First-principles data

MoLi2NF5 (P-1, no. 2) (transition: Néel) was studied in r2SCAN linear response, where its Weiss constant θ from linear-response J_ij equals -467 K. VO (Cmcm, no. 63) (double counting: following, kelvin: 600) was studied in PBEsol+DMFT at 600 K, paramagnetic, where its E_g (DMFT, paramagnetic) equals 1.2 eV, its largest long-lived local moment along one axis in paramagnetic DMFT equals 2.8 μB and its largest equal-time local moment ⟨m_z²⟩^(1/2) from dynamical mean-field theory (DMFT) equals 2.88 μB. Within DFT (r2SCAN), Rb2Os2O9 (R-3m) is found to have a total magnetic moment per atom of 0.00 μB/atom. Within DFT (r2SCAN), K4Cr3O6Br7 (P-1) is found to have a heat of formation of -1.66 eV per atom. Within DFT-PBE, ZnK4Sb2 (R-3m, no. 166) is found to have a volume per atom of 43.9 Å³/atom. Sc2NbC2 (P-3m1) was studied in DFT (r2SCAN), where its heat of formation equals -0.70 eV per atom. Within DFT-PBE, V4O7 (I-4) is found to have a maximum magnetic moment on an individual atom of 0.70 μB, a saturation magnetisation μ_0M_s of 0.00 T, a magnitude of the spin polarization at the Fermi level of 0.0 % and a FM stabilisation energy against the most favourable competing order of -3 meV per magnetic atom. Within r2SCAN+rVV10, CrNa4Se2Br3 (P63/mmc, no. 194) is found to have a heat of formation of -1.48 eV per atom. TiMnNaF6 (P42nm, no. 102) was studied in DFT (r2SCAN), where its maximum magnetic moment on an individual atom equals 4.21 μB, its saturation magnetisation μ_0M_s equals 0.00 T and its FM stabilisation energy against the most favourable competing order equals -5 meV per magnetic atom. Within r2SCAN+U+rVV10, RbMnO2 (Pmn21) is found to have a volume per atom of 14.4 Å³/atom. Within DFT (r2SCAN), CuCaGe (P63/mmc, no. 194) (no spin) is found to have a modulus of elasticity in shear of 28 GPa and a modulus of elasticity in tension of 72 GPa. Within DFT (r2SCAN), NbNiAs (Pnma) is found to have a volume per atom of 14.1 Å³/atom. Within DFT-PBE, Cu5LuS4 (C2/c, no. 15) is found to have a heat of formation of -0.59 eV per atom. Within DFT (r2SCAN), Na2Ni2O4I (Cm) is found to have a heat of formation of -1.28 eV per atom. MgB2F8 (P21, no. 4) was studied in DD-r2SCANH, where its lowest direct band-to-band transition energy minus band gap in DD-r2SCANH equals 0.05 eV. In the lab, AgSbS2 (phase not stated) shows a formation enthalpy of -103 kJ/mol, or -0.267 eV/atom (298 K, EMF). AgSbS2 (Cc, no. 9) was studied in DFT (r2SCAN), where its heat of formation equals -0.21 eV per atom. In experiments on Ge2Sb2Te5 (P-3m1), the formation enthalpy is -0.1107 eV/atom (layered tetradymite-like, 298 K, silver-saturated, extrapolated from 455-505 K, EMF of galvanic cells). hexagonal Ge2Sb2Te5 (P-3m1) was studied in DFT-PBE, where its heat of formation equals -0.09 eV per atom. CuLaSi (P63/mmc, no. 194) was studied in DFT-PBE, where its total magnetic moment per atom equals 0.00 μB/atom. TlPd6Hf (P-6m2, no. 187) was studied in DFT (r2SCAN), where its total magnetic moment per atom equals 0.00 μB/atom. NaB2AsO6 (P-31c) was studied in DFT (r2SCAN), where its calculated band gap E_g equals 4.25 eV. Within DFT (r2SCAN), Ga2TeSe4 (I4/m, no. 87) is found to have a crystal density of 5.13 g/cm³, a signed distance to the hull of all other phases (positive above) of -6 meV per atom and an E_coh per atom of 3.09 eV per atom. PrMgIn6 (Fm-3m) was studied in r2SCAN+rVV10 (remark: 4f moments left out), where its total magnetic moment per atom equals 0.00 μB/atom. Within r2SCAN+rVV10, NbOBr2 (C2, no. 5) is found to have a total magnetic moment per atom of 0.00 μB/atom. ordered Hf0.5Zr0.5Br2 (Pm, no. 6) was studied in r2SCAN+rVV10, where its calculated band gap E_g equals 0.81 eV. When LuCl3 (C2/m) is measured, the density is 3.98 g/cm³. LuCl3 (Immm, no. 71) was studied in DFT-PBE, where its crystal density equals 3.55 g/cm³, its signed distance to the hull of all other phases (positive above) equals 40 meV per atom and its E_coh per atom equals 4.36 eV per atom. When AlLiK2H6 (R-3m) is measured, the density is 1.571 g/cm³. Within DFT (r2SCAN), elpasolite AlLiK2H6 is found to have a crystal density of 1.67 g/cm³, a signed distance to the hull of all other phases (positive above) of 7 meV per atom and an E_coh per atom of 2.45 eV per atom. CuFe3O6 (R-3) was studied in DFT (r2SCAN), where its crystal density equals 5.54 g/cm³, its signed distance to the hull of all other phases (positive above) equals 15 meV per atom and its E_coh per atom equals 4.90 eV per atom. Within DFT-PBE, Ba2BC3N3 (Cm, no. 8) (compare: mixture) is found to have an equilibrium volume V_0 (GGA-PBE) of 18.99 Å³/atom and a formation energy (DFT-PBE) of -0.332 eV per atom. Within DD-r2SCANH with spin-orbit coupling, TaKF6 (P42/mcm, no. 132) is found to have a lowest direct band-to-band transition energy minus band gap in DD-r2SCANH of 0.01 eV. LuSbO4 (I41/a) was studied in r2SCAN+rVV10, where its heat of formation equals -2.62 eV per atom. ThSbN (I41/amd, no. 141) was studied in DFT (r2SCAN), where its volume per atom equals 23.2 Å³/atom. Zn4Ir5Sc (C2/m, no. 12) was studied in DFT (r2SCAN), where its volume per atom equals 14.1 Å³/atom.